First-principles data

Task: estimate the DFT (r2SCAN) result for a Cd-on-Ir substitution in IrAl₃ (P6₃/mmc) (x_Cd = 5.56%) (remark: doubtful: the cells may differ in a second way, such as a distortion that only some of them made, so their differences needn't come from the stated change).
Answer: mean distance from the doped site to its 11 nearest neighbours 2.792 Å